Simulation summary

At the BEEF-vdW on rescaled rev-vdW-DF2 geometries level, F absorbed interstitially just under the Al-terminated Al₃Ti(110) surface (F in its lowest-energy position at depths up to 2.15 Å, 1.4 atoms nm⁻²) (remark: the same calculation in rev-vdW-DF2 missed its lab check on pure metals) shows an energy change on inserting one F atom into the solid from gaseous HF with evolution of ½ H₂ gas (negative if energy is released) of 0.61 eV and a relative energy (on-surface fluorine taken as zero) of 2.13 eV.

At the rev-vdW-DF2 level, atomic phosphorus occupying a subsurface interstice of the stepped Ru(101̄5) facet (P: 1.0 at./nm², strongest-binding site 2.15–4.3 Å deep) (remark: this method missed its lab check on pure metals; metastable, as a structure with a displaced host atom lies over 1 eV lower) shows a P absorption energy E_abs referenced to gas-phase PH₃ − 3/2 H₂ (negative values are exothermic) of 3.33 eV and a relative energy (on-surface phosphorus taken as zero) of 6.34 eV.

At the rev-vdW-DF2 level, S at a subsurface interstitial site of the Si/Ti-terminated Ti₅Si₃(0001) surface (S: 2.1 at./nm², strongest-binding site 2.15–4.3 Å deep) (remark: this method missed its lab check on pure metals) shows an E_abs(S) relative to gas-phase H₂S minus H₂ (negative = energetically favorable) of -3.21 eV and a relative energy (on-surface sulfur taken as zero) of -0.03 eV.

At the rev-vdW-DF2 level, subsurface interstitial C under the Si-terminated C49-TiSi2(021) surface (axes a < c < b, 1.2 C atoms/nm², most stable site 2.37 to 4.73 Å deep) (remark: this method missed its lab check on pure metals; the real surface would probably be partly covered by its own adatoms) shows a C incorporation energy referenced to gaseous CH₄ minus 2 H₂ (negative means exothermic) of 3.01 eV and a relative energy (on-surface carbon taken as zero) of 1.72 eV.